DFT results

formula  case  theory  remark  vertical -1 → 0 transition level above the valence band maximum of monolayer MoS₂ [eV]  Franck-Condon relaxation energy in charge state 0 after the vertical transition from -1 [eV]  mass-weighted displacement ΔQ between charge states 0 and -1 [amu^½ Å]
interstitially incorporated O close to where an amorphous HfO₂ film meets a single layer of MoS₂  0.2 Å into the monolayer MoS2 from interface 2, bonded to 1 Hf + 1 S at charge 0, bonded to 1 H + 2 Hf at charge -2  HSE06+D3(BJ)  one site in one model; a metastable level; this method missed its lab check  1.73  0.38  3.1